KGaGeTe3 [Cmcm] | r2SCAN+rVV10 | average K Bader charge 0.81 e | average Ga Bader charge 0.64 e | average Ge Bader charge 0.50 e | average Te Bader charge -0.65 e